Calculated properties

Task: estimate the transition-state theory on RPBE//r²SCAN+rVV10 result for the reaction PHC(CH3)3* → PH2* + CH2C(CH3)2(g) (β-hydride elimination; the group's β H atom goes to the P atom that bore the alkyl) at the two atoms of one dimer (Si-PHC(CH3)3 and Si-H) on otherwise H-covered Si(001)-2×1 (2.36 nm² cell) (remark: not checked against measurements; a lower path may exist; a structure isn't fully relaxed).
Answer: log10 of the rate constant of crossing the barrier in s⁻¹ (400 °C) 1.6, log10 of the rate constant of crossing the barrier in s⁻¹ (600 °C) 4.6, log10 of the rate constant of crossing the barrier in s⁻¹ (800 °C) 6.5 and log10 of the rate constant of crossing the barrier in s⁻¹ (1000 °C) 7.8

Task: estimate the transition-state theory on r²SCAN+rVV10 result for the reaction O-H* + ZnEt2 → O-ZnEt* + C2H6 (first ligand exchange) on hydroxylated m-HfO₂ ((-111)) with surface densities of 2.3 terminal OH, 2.3 bridging OH and 2.3 H₂O per nm² (1.31 nm² surface cell) (remark: this method missed its lab check on barriers; other bonds change too).
Answer: log10 of the rate constant of crossing the barrier in s⁻¹ (from the adsorbed state, 100 °C) 7.0, log10 of the rate constant of crossing the barrier in s⁻¹ (from the adsorbed state, 200 °C) 8.4, log10 of the rate constant of crossing the barrier in s⁻¹ (from the adsorbed state, 300 °C) 9.4 and log10 of the rate constant of crossing the barrier in s⁻¹ (from the adsorbed state, 400 °C) 10.0

Q: What does transition-state theory on RPBE//r²SCAN+rVV10 give for the reaction O-ZnMe* + NH3 → O-Zn(NH2)* + CH4 (co-reactant's ligand exchange; following O-H* + ZnMe2 → O-ZnMe* + CH4; the grafted Zn is bonded to one O of the surface) on α-cristobalite SiO₂(101) surface with 4.9 single silanol groups/nm² (1.63 nm² supercell) (remark: r2SCAN+rVV10 missed its lab check on barriers)?
A: The log10 of the rate constant of crossing the barrier in s⁻¹ (from the adsorbed state, 300 °C) is 2.9 and the log10 of the rate constant of crossing the barrier in s⁻¹ (from the adsorbed state, 400 °C) is 4.2.

Q: What does transition-state theory on HSE06-D3(BJ)//r²SCAN+rVV10 with a CCSD(T) cluster correction give for the etch step (*N)2(*NH)SiF + HF(g) + NH3(g) → (*N)(*NH)SiF2 + *NH + NH3(g) (HF breaking the Si-N back bond (to *N), with NH3 as the proton's relay) on β-Si₃N₄(0001) at surface densities of 6.0 F nm⁻² and 6.0 NH nm⁻² (1.50 nm² surface cell) (remark: r2SCAN+rVV10 missed its lab check on barriers)?
A: The log10 of the rate constant of crossing the barrier in s⁻¹ (from the adsorbed state, 25 °C) is -9.8, the log10 of the rate constant of crossing the barrier in s⁻¹ (from the adsorbed state, 250 °C) is -0.5 and the log10 of the rate constant of crossing the barrier in s⁻¹ (from the adsorbed state, 600 °C) is 4.4.

Task: estimate the transition-state theory on RPBE//r²SCAN+rVV10 result for the etch step (*Ge)SiI3 → *GeI + SiI2(g) (SiI2 leaving) on slab of Ge(111) whose top-layer atoms are each capped with one H (1.25 nm² surface cell) (remark: r2SCAN+rVV10 missed its lab check on barriers).
Answer: log10 of the rate constant of crossing the barrier in s⁻¹ (25 °C) -7.0, log10 of the rate constant of crossing the barrier in s⁻¹ (250 °C) 1.6 and log10 of the rate constant of crossing the barrier in s⁻¹ (600 °C) 6.2

Task: estimate the transition-state theory on rev-vdW-DF2//r²SCAN+rVV10 result for the reaction N-H* + GaMe3 → N-GaMe2* + CH4 (first ligand exchange) on TiN(111), with a full layer of NH in the places of the next N (0.93 nm² cell) (remark: r2SCAN+rVV10 missed its lab check on barriers).
Answer: log10 of the rate constant of crossing the barrier in s⁻¹ (from the adsorbed state, 100 °C) 0.5, log10 of the rate constant of crossing the barrier in s⁻¹ (from the adsorbed state, 200 °C) 3.1, log10 of the rate constant of crossing the barrier in s⁻¹ (from the adsorbed state, 300 °C) 4.7 and log10 of the rate constant of crossing the barrier in s⁻¹ (from the adsorbed state, 400 °C) 5.9

Q: What does transition-state theory on r²SCAN+rVV10 give for the reaction CH3* + H* → CH4(g) (recombinative desorption) at neighbouring atoms of two dimers in one row (Ge-CH3 and Sn-H) on otherwise H-covered Ge(001)-2×1 (2.56 nm² cell) (remark: this method missed its lab check on barriers)?
A: The log10 of the rate constant of crossing the barrier in s⁻¹ (300 °C) is -6.1, the log10 of the rate constant of crossing the barrier in s⁻¹ (400 °C) is -3.2 and the log10 of the rate constant of crossing the barrier in s⁻¹ (500 °C) is -1.1.

Q: What does transition-state theory on rev-vdW-DF2//r²SCAN+rVV10 give for the reaction SiHCl* → SiH* + Cl* (decomposition of an adsorbed fragment; the group's Cl moves to a surface Si atom that is two bonds from its site) bridging the two atoms of one dimer (Si and Si) on otherwise adsorbate-free Si₀.₅Ge₀.₅(001) 2×1 surface, epitaxially strained to Si (−2.0%) (2.36 nm² surface cell) (remark: r2SCAN+rVV10 missed its lab check on barriers; may be too high, as neighbouring dimers tilt alike at a saddle; one random arrangement of the alloy)?
A: The log10 of the rate constant of crossing the barrier in s⁻¹ (400 °C) is 9.2, the log10 of the rate constant of crossing the barrier in s⁻¹ (600 °C) is 10.0, the log10 of the rate constant of crossing the barrier in s⁻¹ (800 °C) is 10.5 and the log10 of the rate constant of crossing the barrier in s⁻¹ (1000 °C) is 10.8.